{"compound": "amorphous InGaZnO4", "system": "In atom (bonded to 6 O; 2.52 Å from the defect) at an O vacancy holding two H (charge +2; as one H on metal and a hydroxyl; the missing O was bonded to 3 In and 1 Zn; nearest metals Zn at 1.7 Å, In at 2.2 Å, In at 2.3 Å, In at 2.5 Å and Zn at 3.0 Å)", "method": "r2SCAN meta-GGA", "remark": "such values missed their lab check, which had only other elements; a learned potential made the glass", "¹¹⁵In NMR quadrupolar coupling parameter C_Q [MHz]": -216, "quadrupolar asymmetry": 0.57}